Formula; Case; Theory; Remark; Result
cubic indium sesquioxide; complex formed by substitutional nitrogen on the oxygen site and a hydrogen interstitial defect, charge 0, atom: In with 5 O at 2.14 to 2.28 Å and 1 N at 2.20 Å, 2.2 Å from the defect; r²SCAN ΔSCF; such values missed their lab check, which had only other elements; "In 3d XPS chemical shift vs. the equivalent site in the defect-free crystal -0.19 eV; ΔEB(In 3d) relative to the perfect-crystal In site average -0.18 eV; In 3d initial-state CLS vs. the equivalent site in defect-free bulk -0.13 eV; core-hole screening component of the indium 3d XPS chemical shift vs. the same crystallographic site in the defect-free crystal -0.06 eV"
amorphous 2:1:1 indium-gallium-zinc oxide; "In atom (with a share of the trapped electrons; neighbours O at 2.15, 2.19, 2.41, 2.41 and 2.47 Å; nearest metal In at 2.86 Å; 1.87 Å from the defect) at an O vacancy (charge 0; the missing O was bonded to 3 In and 1 Ga; nearest metals In at 1.5 Å, In at 1.9 Å, Ga at 2.4 Å, In at 2.8 Å and Zn at 3.2 Å)"; r²SCAN ΔSCF; "not checked against measurements; a learned potential made the glass; includes a lasting rearrangement of the glass"; ΔBE(In 3d) relative to the In mean in the defect-free film 0.08 eV
amorphous In-Ga-Zn oxide (In:Ga:Zn = 3:1:1); "In atom (neighbours O at 2.10, 2.11, 2.20 and 2.21 Å; H at 1.82 Å; nearest metal In at 3.24 Å; 1.82 Å from the defect) at an O vacancy holding one H (charge +1; as H on metal; the missing O was bonded to 1 In and 3 Zn; nearest metals Zn at 2.0 Å, Zn at 2.1 Å, Zn at 2.4 Å, In at 2.5 Å and In at 3.0 Å)"; HSE06 ΔSCF on r²SCAN geometries; "not checked against measurements; a learned potential made the glass; without the cell's charged background, about 0.2 eV higher per unit of positive charge"; ΔBE(In 3d) relative to the In mean in the defect-free film 0.26 eV
amorphous In-Ga-Zn oxide (In:Ga:Zn = 2:2:1); "In atom (with a share of the trapped electrons; neighbours O at 2.18, 2.23, 2.27, 2.29 and 2.42 Å; nearest metal Ga at 2.64 Å; 2.75 Å from the defect) at interstitial H (charge -1; as a hydroxyl; nearest metals Zn at 2.3 Å, Ga at 2.4 Å, Ga at 2.4 Å, In at 2.8 Å and In at 2.9 Å)"; HSE06 ΔSCF on r²SCAN geometries; "not checked against measurements; a learned potential made the glass; it may ionize in a larger cell; metals trap two of the electrons, and in HSE06 such forms are almost never as stable as charge +1; without the cell's charged background, about 0.2 eV higher per unit of positive charge"; ΔBE(In 3d) relative to the In mean in the defect-free film -0.49 eV
amorphous 4:1:1 indium-gallium-zinc oxide; "In atom (neighbours O at 2.10, 2.11, 2.13 and 2.31 Å; H at 1.82 and 2.29 Å; nearest metal In at 3.17 Å; 1.82 Å from the defect) at an O vacancy holding two H (charge 0; as two H on metals; the missing O was bonded to 3 In and 1 Zn; nearest metals In at 2.1 Å, In at 2.1 Å, In at 2.1 Å, In at 3.3 Å and In at 3.8 Å)"; r²SCAN ΔSCF; "not checked against measurements; a learned potential made the glass; includes a lasting rearrangement of the glass"; ΔBE(In 3d) relative to the In mean in the defect-free film -0.03 eV
a-InGaZnO4; "In atom (neighbours O at 2.05, 2.06, 2.13 and 2.39 Å; H at 1.91 Å; nearest metal Zn at 3.17 Å; 1.86 Å from the defect) at an O vacancy holding one H (charge +1; as H on metal; the missing O was bonded to 3 In and 1 Ga; nearest metals In at 1.9 Å, In at 2.1 Å, Ga at 2.4 Å, In at 2.4 Å and Ga at 3.3 Å)"; r²SCAN ΔSCF; "not checked against measurements; a learned potential made the glass; includes a lasting rearrangement of the glass; without the cell's charged background, about 0.2 eV higher per unit of positive charge"; ΔBE(In 3d) relative to the In mean in the defect-free film 0.24 eV
amorphous indium zinc oxide with an atomic In:Zn ratio of 2:1; "In atom (with a share of the trapped electrons; neighbours O at 2.20, 2.21, 2.26 and 2.32 Å; nearest metal In at 3.08 Å; 5.86 Å from the defect) at interstitial H (charge -1; as a hydroxyl; nearest metals Zn at 2.6 Å, In at 2.7 Å, In at 2.8 Å, Zn at 2.9 Å and In at 3.1 Å)"; HSE06 ΔSCF on r²SCAN geometries; "not checked against measurements; a learned potential made the glass; it may ionize in a larger cell; metals trap two of the electrons, and in HSE06 such forms are almost never as stable as charge +1; without the cell's charged background, about 0.2 eV higher per unit of positive charge"; ΔBE(In 3d) relative to the In mean in the defect-free film -0.26 eV
amorphous In-Ga-Zn oxide (In:Ga:Zn = 5:1:3); "In atom (neighbours O at 2.10, 2.23, 2.24, 2.30 and 2.35 Å; H at 1.85 Å; nearest metal In at 3.12 Å; 1.85 Å from the defect) at an O vacancy holding one H (charge +1; as H on metal; the missing O was bonded to 3 In and 1 Zn; nearest metals In at 2.0 Å, In at 2.4 Å, In at 2.5 Å, Zn at 2.9 Å and In at 3.4 Å)"; HSE06 ΔSCF on r²SCAN geometries; "not checked against measurements; a learned potential made the glass; the structure isn't a minimum in HSE06; without the cell's charged background, about 0.2 eV higher per unit of positive charge"; ΔBE(In 3d) relative to the In mean in the defect-free film -0.08 eV
amorphous indium gallium oxide with an atomic In:Ga ratio of 1:1; "In atom (with a share of the trapped electrons; neighbours O at 2.18, 2.22, 2.34, 2.35 and 2.51 Å; nearest metal Ga at 3.11 Å; 2.2 Å from the defect) at an O vacancy holding one H (charge -1; as H on metal; the missing O was bonded to 1 In and 2 Ga; nearest metals Ga at 1.9 Å, Ga at 2.0 Å, In at 2.2 Å, In at 3.1 Å and Ga at 3.2 Å)"; r²SCAN ΔSCF; "not checked against measurements; a learned potential made the glass; it may ionize in a larger cell; metals trap two of the electrons, and in HSE06 such forms are almost never as stable as charge +1; without the cell's charged background, about 0.2 eV higher per unit of positive charge"; ΔBE(In 3d) relative to the In mean in the defect-free film -0.83 eV
amorphous 2:1:3 indium-gallium-zinc oxide; "In atom (with a share of the trapped electrons; neighbours O at 2.14, 2.21 and 2.30 Å; nearest metal Zn at 2.83 Å; 2.73 Å from the defect) at interstitial H (charge -1; as a hydroxyl; nearest metals Zn at 2.5 Å, Zn at 2.5 Å, Zn at 2.6 Å, In at 2.7 Å and In at 2.7 Å)"; r²SCAN ΔSCF; "not checked against measurements; a learned potential made the glass; metals trap two of the electrons, and in HSE06 such forms are almost never as stable as charge +1; includes a lasting rearrangement of the glass; without the cell's charged background, about 0.2 eV higher per unit of positive charge"; ΔBE(In 3d) relative to the In mean in the defect-free film -0.38 eV
amorphous indium gallium oxide with an atomic In:Ga ratio of 3:1; "In atom (with a share of the trapped electrons; neighbours O at 2.13, 2.21, 2.29 and 2.49 Å; nearest metal In at 2.88 Å; 2.21 Å from the defect) at an O vacancy (charge 0; the missing O was bonded to 3 In and 1 Ga; nearest metals In at 1.9 Å, In at 2.2 Å, In at 2.5 Å, Ga at 3.1 Å and Ga at 3.5 Å)"; HSE06 ΔSCF on r²SCAN geometries; "not checked against measurements; a learned potential made the glass; it may ionize in a larger cell; includes a lasting rearrangement of the glass"; ΔBE(In 3d) relative to the In mean in the defect-free film -0.52 eV
amorphous SiO2 on an amorphous InGaZnO4 substrate (structural model 2); "In atom (bonded to 5 O at 2.03 to 2.34 Å; 2.4 Å from the defect's centre; 1.4 Å into the amorphous InGaZnO4 from the interface) at an O vacancy (charge +2; 0.4 Å into the amorphous SiO2 from the interface) in a stack"; HSE06 ΔSCF; "atoms' shifts narrowly missed their lab check; one small model of the interface; includes a wider rearrangement of the stack"; ΔEB(In 3d) relative to the same atom in the defect-free system 1.08 eV
amorphous 5:1:6 indium-gallium-zinc oxide; "In atom (with a share of the trapped electrons; neighbours O at 2.12, 2.12 and 2.20 Å; nearest metal In at 2.79 Å; 2.3 Å from the defect) at an O vacancy holding one H (charge -1; as H on metal; the missing O was bonded to 2 In and 2 Zn; nearest metals Zn at 2.0 Å, Zn at 2.1 Å, In at 2.1 Å, In at 2.3 Å and In at 3.7 Å)"; HSE06 ΔSCF on r²SCAN geometries; "not checked against measurements; a learned potential made the glass; metals trap two of the electrons, and in HSE06 such forms are almost never as stable as charge +1; includes a lasting rearrangement of the glass; without the cell's charged background, about 0.2 eV higher per unit of positive charge"; ΔBE(In 3d) relative to the In mean in the defect-free film -0.05 eV
amorphous 10:1:1 indium-gallium-zinc oxide; "In atom (neighbours O at 2.01, 2.09, 2.09, 2.41 and 2.41 Å; nearest metal In at 3.14 Å; 2.48 Å from the defect) at an O vacancy (charge +2; the missing O was bonded to 2 In, 1 Ga and 1 Zn; nearest metals Zn at 1.9 Å, In at 2.3 Å, In at 2.5 Å, Ga at 2.5 Å and Ga at 3.6 Å)"; LAK ΔSCF on r²SCAN geometries; "not checked against measurements; a learned potential made the glass; without the cell's charged background, about 0.2 eV higher per unit of positive charge"; ΔBE(In 3d) relative to the In mean in the defect-free film 0.57 eV
amorphous 2:1:2 indium-gallium-zinc oxide; metal atom (of those within 4 Å) whose 1s level changes most at an O vacancy (charge +2); r²SCAN ΔSCF; "not checked against measurements; a learned potential made the glass; without the cell's charged background, about 0.2 eV higher per unit of positive charge; some sites include a lasting rearrangement of the glass"; "site-averaged In 3d CLS (9 In sites, site BE minus mean In BE in the defect-free film) 0.52 eV; In 3d XPS binding-energy shift from the element's average in the defect-free film (lowest of 9 sites occupied by In) 0.14 eV; highest indium 3d binding-energy shift among the 9 sites occupied by indium, with that element's mean in the defect-free film taken as zero 0.79 eV; In 3d core-level shift (CLS) averaged over the 3 sites with 4 O as bonded neighbours and referenced to the mean In binding energy in the defect-free film 0.55 eV; In 3d core-level shift (CLS) averaged over the 4 sites with 5 O as bonded neighbours and referenced to the mean In binding energy in the defect-free film 0.49 eV; site-averaged Zn 2p CLS (5 Zn sites, site BE minus mean Zn BE in the defect-free film) -0.02 eV"
zinc(II) oxide; complex formed by substitutional copper on the zinc site and substitutional indium on the zinc site, charge 0, atom: In with 4 O at 2.03 to 2.12 Å, part of the defect; HSE06 ΔSCF on r²SCAN geometries; such values missed their lab check, which had only other elements; In 3d core-level binding energy shift relative to substitutional In on the Zn site in charge state +1 -0.66 eV
amorphous indium gallium oxide with an atomic In:Ga ratio of 1:2; metal with a share of the trapped electrons at an O vacancy (charge 0); HSE06 ΔSCF on r²SCAN geometries; "not checked against measurements; a learned potential made the glass; some sites include a lasting rearrangement of the glass"; "site-averaged In 3d CLS (8 In sites, site BE minus mean In BE in the defect-free film) -0.38 eV; In 3d XPS binding-energy shift from the element's average in the defect-free film (lowest of 8 sites occupied by In) -0.81 eV; highest indium 3d binding-energy shift among the 8 sites occupied by indium, with that element's mean in the defect-free film taken as zero -0.02 eV; 1σ spread of the In 3d core-level binding-energy shift over 8 sites where that atom is In 0.26 eV; In 3d core-level shift (CLS) averaged over the 3 sites with 3 O as bonded neighbours and referenced to the mean In binding energy in the defect-free film -0.21 eV; In 3d core-level shift (CLS) averaged over the 4 sites with 4 O as bonded neighbours and referenced to the mean In binding energy in the defect-free film -0.43 eV"
amorphous 1:1:2 indium-gallium-zinc oxide; "In atom (neighbours O at 2.10, 2.14, 2.19, 2.20, 2.22 and 2.30 Å; nearest metal Zn at 2.96 Å), non-defective cell, melt-quench realization 1"; LAK ΔSCF on r²SCAN geometries; "not checked against measurements; a learned potential made the glass"; ΔBE(In 3d) relative to the In mean in the defect-free film -0.32 eV
a-Al2O3/a-InGaZnO4 stack; "In atom (bonded to 4 O at 2.08 to 2.16 Å and 1 F at 2.30 Å; bonded to the added F; 0.6 Å into the amorphous Al2O3 from the interface) at an O vacancy with added F (charge +1; 2.3 Å into the amorphous Al2O3 from the interface) in a stack"; PBEsol ΔSCF on HSE06 geometries; "atoms' shifts narrowly missed their lab check; one small model of the interface"; "ΔEB(In 3d) relative to the same atom in the defect-free system 0.39 eV; initial-state contribution to the In 3d core-level shift relative to the same atom without the defect 0.38 eV; contribution of final-state screening to the indium 3d XPS shift compared with the same atom without the defect 0.01 eV"
a-HfO2/a-In2O3 stack; "In atom (bonded to 6 O at 2.16 to 2.36 Å; 7.0 Å into the amorphous In2O3 from the interface) in a stack"; r²SCAN ΔSCF on HSE06 geometries; "atoms' shifts narrowly missed their lab check; one small model of the interface"; In 3d BE shift (reference: mean peak position inside the amorphous In2O3 film) 0.21 eV
amorphous 3:2:1 indium-gallium-zinc oxide; "In atom (with a share of the trapped electrons; neighbours O at 2.11, 2.14, 2.28 and 2.57 Å; nearest metal In at 2.87 Å; 2.08 Å from the defect) at an O vacancy (charge 0; the missing O was bonded to 2 In and 2 Ga; nearest metals In at 2.1 Å, In at 2.1 Å, Ga at 2.1 Å, Ga at 2.4 Å and In at 3.5 Å)"; r²SCAN ΔSCF; "not checked against measurements; a learned potential made the glass"; ΔBE(In 3d) relative to the In mean in the defect-free film -0.45 eV
amorphous indium zinc oxide with an atomic In:Zn ratio of 1:2; "In atom (with a share of the trapped electrons; neighbours O at 2.13, 2.14, 2.25 and 2.31 Å; nearest metal In at 3.00 Å; 4.82 Å from the defect) at an O vacancy holding one H (charge -1; as H on metal; the missing O was bonded to 2 In and 2 Zn; nearest metals Zn at 1.9 Å, Zn at 2.0 Å, In at 2.2 Å, In at 2.4 Å and Zn at 3.3 Å)"; r²SCAN ΔSCF; "not checked against measurements; a learned potential made the glass; it may ionize in a larger cell; metals trap two of the electrons, and in HSE06 such forms are almost never as stable as charge +1; without the cell's charged background, about 0.2 eV higher per unit of positive charge"; ΔBE(In 3d) relative to the In mean in the defect-free film -0.66 eV
amorphous 1:2:1 indium-gallium-zinc oxide; "In atom (neighbours O at 2.07, 2.08, 2.28 and 2.40 Å; H at 1.81 Å; nearest metal Ga at 3.05 Å; 1.81 Å from the defect) at an O vacancy holding one H (charge +1; as H on metal; the missing O was bonded to 3 In and 1 Ga; nearest metals In at 1.9 Å, In at 2.5 Å, In at 2.6 Å, Ga at 2.7 Å and Zn at 3.0 Å)"; r²SCAN ΔSCF; "not checked against measurements; a learned potential made the glass; includes a lasting rearrangement of the glass; without the cell's charged background, about 0.2 eV higher per unit of positive charge"; ΔBE(In 3d) relative to the In mean in the defect-free film 0.24 eV